one extra Y atom in organosilicate glass (SiCOH) with a 1:1 methyl:Si ratio, q = +1 e, averaged over the simulation cells by r²SCAN (remark: the glass is a bond-switching model) -> Bader charge of Y (at the start of migration) 2.30 e, net spin moment (at the start of migration) 0.0 μB, distance from Y to its nearest atom (at the start of migration) 2.08 Å, strain energy of the glass (at the start of migration) 9.81 eV
bare Rh(100) following bromine adsorption, 0.9 × 10¹⁴ cm⁻² Br added, removal of one surface atom as Rh(g), surface unit cell of 1.15 nm² by rev-vdW-DF2//r²SCAN+rVV10 (remark: not checked against measurements; an upper bound) -> removal energy (at the easiest site found, with any ligands taken from the surface) 6.68 eV
aqueous cleavage of the Si-O bond of Si(OH)3-OAs(OH)2 (a cluster model of arsenic-doped oxide) by HF with HCl, extra explicit H2O: 3, etchant: 1 mol/L, preassociated, mechanism: associative by ωB97M-V/SMD//B3LYP-D4 (remark: this method missed its lab check; the change with temperature is unreliable) -> Gibbs energy barrier at 80 °C (largest rise from the reactants or any minimum reached first) 53.2 kJ/mol, log10 of the Eyring rate per bond in s⁻¹ (80 °C, 1 mol/L of preassociated etchant) 5.0
AlN, complex formed by a vacant nitrogen site and germanium substituting for aluminum, charge +1, spin 1/2, about Cs symmetry, nucleus: N with 3 Al at 1.89 to 1.91 Å and 1 Ge at 1.93 Å, 1.93 Å from the atom with the most spin by r²SCAN on HSE06 geometries -> quadrupole coupling eQVzz/h of ¹⁴N 1.66 MHz, net spin on the atom (in its Voronoi cell) 0.060 electrons
elementary step RhCl₃* → RhCl₂* + Cl* on RhAl(110) (Al/Rh termination, CH₃CH(CH₂)CH₃ precoverage 3.0 nm⁻²), supercell area of 1.01 nm² by RPBE//rev-vdW-DF2 (remark: the layer rearranges into a higher form than its reference, and a lower one may exist) -> energy of the transition state relative to the gas-phase reactant -2.12 eV, energy of the transition state less that on the clean surface, both relative to the gas 0.84 eV
perovskite SrTiO3 with 6 Ba for Sr and 6 Hf for Ti in 8 formula units, one quasi-random cell, stress-free, space group Cm, pseudocubic axes a ≤ b ≤ c by GGA-PBEsol (remark: not checked against measurements; omits the quantum motion that keeps real SrTiO3 non-polar; includes local shifts around the defects) -> mean polar displacement of Ti along a 0.034 Å, mean polar displacement of Ti along b 0.034 Å, mean polar displacement of Ti along c 0.157 Å
hydroxylated wz-ZnO(0001) (5.6 μ-OH nm⁻²), surface Zn atom (bonded to 4 O; 1.3 Å below the adsorbate-free surface's top heavy atom) beside intact adsorbed iPrOH, surface coverage 0.92 nm⁻² by r²SCAN ΔSCF on r²SCAN+rVV10 geometries (remark: the slab has an unscreened polarization field; the slab's own field lowers the top's lines by roughly 0.2 eV against the substrate's; at best metastable, as a reacted form is lower; a bond of the surface opens) -> core-level Zn 2p3/2 binding-energy shift (relative to the substrate's own line) 0.66 eV, initial-state part of the Zn 2p3/2 shift (relative to the substrate's own line) 0.44 eV
a-InZnO (In:Zn = 1:2), O atom (neighbours Zn at 1.97 Å (which has 4 O), Zn at 2.03 Å (4 O), In at 2.11 Å (5 O), In at 2.31 Å (6 O); 2.23 Å from the defect) at an O vacancy (charge +2; the missing O was bonded to 2 In and 2 Zn; nearest metals Zn at 1.7 Å, In at 2.2 Å, In at 2.3 Å, Zn at 2.9 Å and Zn at 3.2 Å), spectral broadening 1 eV, measured ZnO peak used as the energy calibration standard by r²SCAN with half a core hole (remark: such values missed their lab check; a learned potential made the glass) -> onset of the O K-edge absorption (where the cross-section reaches 0.25 Mb) 531.53 eV, centroid of the O K-edge absorption (over 528 to 548 eV) 538.37 eV, peak energy of the O K-edge absorption (1st of 2 peaks) 534.3 eV, peak energy of the O K-edge absorption (2nd of 2 peaks) 537.6 eV